First-principles data

At the r2SCAN level, an O atom (bonded to 2 In and 1 Ga; 2.99 Å from the defect) at interstitial H (charge -1; as H on metal; nearest metals Zn at 1.7 Å, In at 1.9 Å, Zn at 2.7 Å, In at 2.9 Å and Ga at 3.3 Å) in a-InGaZnO4 (remark: not checked against measurements; a learned potential made the glass; usually not the lowest form at this charge; includes a lasting rearrangement of the glass; without the cell's charged background, about 0.2 eV higher per unit of positive charge; with the core hole its sign may differ) shows an initial-state contribution to the O 1s binding energy shift from the average over O atoms in the defect-free film of -0.43 eV and a change in the atom's initial-state O 1s binding energy on introducing the defect of -0.05 eV.